Calculated properties

We ran HSE06 on AuIn₇Ga₈Al₁₆O₄₈ (No. 3) and found that its calculated E_g (with SOC) is 2.45 eV, its mass density is 4.93 g/cm3 and its energy relative to competing phases is 120 meV atom⁻¹.

We ran HSE06 on MgNiIn₄Al₄F₃₀ (No. 2) and found that its calculated E_g (with SOC) is 2.11 eV.

We ran HSE06 on TlMg₇RhSn₁₅O₄₀ (No. 1) and found that its calculated E_g (with SOC) is 1.69 eV, its mass density is 5.77 g/cm3 and its energy relative to competing phases is 68 meV atom⁻¹.

When Mg₂₇Cd₈SnTe₃₆ (No. 115) is calculated with HSEsol, the calculated E_g (with SOC) is 1.56 eV and the energy relative to competing phases is 17 meV atom⁻¹.